Computed values

Q: What does DFT-PBEsol give for hexagonal ordered Ti0.75Zr0.25C (P-6m2)?
A: The V/N is 10.6 Å3/atom.

Q: What does M06-SX give for 2H-zinc(II) sulfide (+2.4% uniaxial deformation along [11-20], cell otherwise fixed)?
A: The calculated E_g^dir is 3.436 eV.
Experiment gives unstrained ZnS (2H, P63mc) a band gap of 3.91 eV (2 K, gap at Gamma).

Q: What does DFT-r2SCAN give for Ti3IrRhIn3 (P-6) (remark: doubtful)?
A: The basal-plane ρ_e-ph at 300 K is 95.22 μΩ-cm, the phonon-limited resistivity along the c axis at 300 K is 34.78 μΩ-cm, the e-ph coupling constant is 0.232 and the electron mean free path (EMFP) at 300 K is 7.423 nm.

Task: estimate the DFT-r2SCAN result for rhombohedral CdSr3C4N8 (R-3m).
Answer: V/N 16.1 Å3/atom

Q: What does DFT-r2SCAN give for Sr2Ru4Si3Ge (Amm2) (at 7.5 GPa)?
A: The a-axis length is 5.945 Å, the b lattice parameter is 5.942 Å, the lattice constant c is 9.739 Å, the crystallographic density D_x is 7.109 g/cm3, the avg. NN distance r_NN is 2.523 Å and the min. Ru–1NN distance is 2.340 Å.

Task: estimate the DFT-r2SCAN result for rhombohedral SnCd2Pb4Te7 (R3m).
Answer: V/N 32.5 Å3/atom

Q: What does TASK give for CuSiPS (R3m)?
A: The average electron effective mass is 0.35 mₑ.

Task: estimate the RPA@r²SCAN result for cubic AlNi2 (Fd-3m).
Answer: E_f -0.22 eV per atom

Q: What does DFT-HSE06 give for orthorhombic Co4Zr3Ge4 (Immm) ((001) in-plane biaxial strain of -1.6%)?
A: The average DOS within approximately ±0.4 eV of the Fermi level is 0.379 states/eV per atom, the E(ε) − E(0) is 9.095 meV/atom and the avg. in-plane stress (+ = tension) is -6.441 GPa.

Task: estimate the r²SCAN+D3(BJ) result for monoclinic ordered In0.5Ga0.25Al0.25Sb (Cm).
Answer: calculated E_g^dir 0.296 eV

Task: estimate the DFT-r2SCAN result for CaFe2O4-type strontium indate ((010) in-plane biaxial strain of -1%) (remark: without LO-TO splitting).
Answer: highest-frequency Γ mode without LO–TO splitting 615 1/cm

Task: estimate the DFT-PBEsol result for MgO (Fm-3m) (+1.5% shear strain between [001] and [110]).
Answer: lowest zone-center optical phonon frequency (negative if imaginary) 386.9 1/cm, average electronic part of the relative permittivity 3.246 and direction-averaged n(0) 1.802
In experiments on unstrained MgO (Fm-3m), the electronic permittivity is 3 (from n squared) and the refractive index is 1.736 (mean index).

Task: estimate the DFT-PBEsol result for rhombohedral HfZnO3 (R-3).
Answer: static ε_r 20.9

Task: estimate the optB88-vdW result for rhombohedral ordered Mg0.25Hg0.5Zn0.25S (R3m).
Answer: calculated electronic band gap 0.45 eV

Q: What does SevenNet-l3i5 (machine-learned potential) give for Cu2CdGeS2Se2 (Fmm2)?
A: The Voigt–Reuss–Hill shear modulus is 19.19 GPa, the Young's modulus (Voigt–Reuss–Hill average) is 52.06 GPa, the Poisson's ratio from the Hill-averaged bulk and shear moduli is 0.356, the v_L (polycrystal) is 4.134 km s⁻¹, the transverse wave speed c_T in a polycrystalline solid is 1.954 km s⁻¹ and the Debye temperature derived from elastic moduli is 233.4 K.

Q: What does MACE-MPA-0 (machine-learned potential) give for trigonal K3ClI2 (P-3m1)?
A: The C44 is 8.93 GPa, the Poisson's ratio from the Hill-averaged bulk and shear moduli is 0.277, the v_L (polycrystal) is 2.832 km s⁻¹, the transverse wave speed c_T in a polycrystalline solid is 1.573 km s⁻¹ and the Debye temperature derived from elastic moduli is 151.1 K.